Calculated properties

* gaseous Mo(C2H4), name: (ethylene)molybdenum: binary-encounter-Bethe (BEB) theory on Hartree-Fock orbitals with an ωB97M-V threshold (remark: not checked against measurements; Hartree-Fock's electronic state may differ from DFT's) peak total electron-impact ionization cross section 12.3 Å², electron energy at the peak of the ionization cross section 64 eV